Computed values

CsRb2AgF4 [Cmcm] was studied in DFT-r2SCAN, where its electrons per atom (filled shells, F 2p) equals 5.8 and its band centre from the valence band top (filled shells, F 2p) equals -2.01 eV.
Within DFT-r2SCAN, BaZn2GeSi [I4mm] is found to have an electrons per atom (filled shells, Ge 4p) of 3.8, a band centre from the Fermi level (filled shells, Ge 4p) of -2.91 eV, an electrons per atom (filled shells, Si 3p) of 3.8 and a band centre from the Fermi level (filled shells, Si 3p) of -3.04 eV.
Within DFT-r2SCAN, RbLiBiF6 [P-31c] is found to have an electrons per atom (filled shells, F 2p) of 5.6 and a band centre from the valence band top (filled shells, F 2p) of -3.34 eV.
C30H22F10N2O4 [P-1] was studied in r2SCAN+rVV10, where its electrons per atom (filled shells, C 2p) equals 2.6, its band centre from the valence band top (filled shells, C 2p) equals -5.01 eV, its electrons per atom (filled shells, H 1s) equals 0.6, its band centre from the valence band top (filled shells, H 1s) equals -5.22 eV, its electrons per atom (filled shells, O 2p) equals 4.7 and its band centre from the valence band top (filled shells, O 2p) equals -4.51 eV.